Calculated properties

hydroxylated h-La2O3(0001) with 10.0 OH nm⁻², C atom (in C2H6In; bonded to 3 H and In; one of 2 alike) of the adsorbed product of the step O-H* + InMe3 → O-InMe2* + CH4, coverage 0.83 per nm² / r2SCAN ΔSCF on r2SCAN+rVV10 geometries (remark: not checked against measurements; one of several forms of this termination; the surface is metastable, as it has a lower form; the product may have lower forms) / initial-state part of the C 1s shift (relative to C bonded to 3 H and In in gaseous InMe3) -0.33 eV